When Al3B2Ga3Sb8 (space group R3m) is calculated with PET-MAD-S 1.6 (machine-learned potential), the E_form is 0.0 eV per atom.
When Nb2PdSe6 (space group C2/m) is calculated with r2SCAN+rVV10, the softest optical mode frequency at q = 0 (negative if unstable) is 63.17 cm-1.
When C4NbSi2W (space group P3m1) is calculated with PET-OMAD-S (machine-learned potential) (remark: without LO-TO splitting), the highest phonon wavenumber at q = 0 (without LO–TO splitting) is 776 cm-1.
When Hf2InW (space group P4/mmm) is calculated with DFT-HSE06, the E_form is -0.2 eV per atom.
When GaPtZr4 (space group I422) is calculated with PET-OMat-S (machine-learned potential), the cell volume per atom is 20 Å³ per atom.
We ran WC on wurtsalt N2ZnZr (5 GPa) and found that its cell volume per atom is 12 Å³ per atom.
When GeLi2PbS4 (space group I-42m) is calculated with HSE06+BSE, the BSE refractive index at 589 nm is 3.120.
We ran DFT-r2SCAN on GeInNaO4 (space group I-4) and found that its elastic tensor component C33 is 49.20 GPa, its elastic tensor component C44 is 20.51 GPa, its Voigt-Reuss-Hill Poisson ratio ν_VRH is 0.337, its vL (polycrystal) is 4.222 km s⁻¹, its S-wave velocity of the polycrystalline material is 2.092 km s⁻¹ and its Debye temperature ΘD from the average sound velocity is 277.1 K.